First-principles data

LAK ΔSCF on r2SCAN geometries gives a Hf atom (bonded to 1 H at 2.01 Å and 5 O at 2.04 to 2.37 Å; bonded to the added H; 2.9 Å into the monoclinic HfO2(001) from the electrode's outer plane) at H on O's site (1.6 Å into the monoclinic HfO2(001) from the electrode's outer plane) in a stack of monoclinic HfO2(001) between Ti3AlC(001) electrodes (remark: atoms' shifts narrowly missed their lab check; one small model of the interface; the stack's own moments are left out; a final state screened by an electron from the metal, up to 1 eV under the poorly screened one; the oxide's binding energies are probably too high) a Hf 4f binding-energy shift from gaseous HfF4 (Fermi-level reference for the solid, vacuum-level reference for the gas) of -8.86 eV.

PBEsol ΔSCF on r2SCAN geometries predicts that a Hf atom (bonded to 6 O at 2.01 to 2.20 Å and 1 H at 2.30 Å; bonded to the added H; 3.0 Å into the orthorhombic Hf0.5Zr0.5O2 from the electrode's outer plane that the polarization points away from) at interstitial H (0.9 Å outside the electrode's outer plane that the polarization points away from) in a stack of orthorhombic Hf0.5Zr0.5O2 MIM structure (W(001) electrodes, O excess of 6.0 atoms/nm²) (remark: atoms' shifts narrowly missed their lab check; one small model of the interface; the stack has a lower, rebuilt form; the oxide's binding energies are probably too high) has a Hf 4f binding-energy shift from gaseous HfF4 (Fermi-level reference for the solid, vacuum-level reference for the gas) of -8.57 eV.